Simulation summary

on Rh(211), the step Rh(cyclo-CCH2CH2CHCHCH2CH2CH)(a) → Rh(a) + cyclo-CCH2CH2CHCHCH2CH2CH(a) by rev-vdW-DF2 (remark: DFT didn't follow the whole path; the saddle is mainly another motion than the bond's breaking) → Rh-C separation at the saddle point for the dissociating bond 3.12 Å, magnitude of the imaginary frequency at the transition state in the rigid-slab approximation 108 cm-1, net QTAIM charge on the adsorbate in the transition state -0.23 e, ZPE correction to E_a,fwd -0.10 eV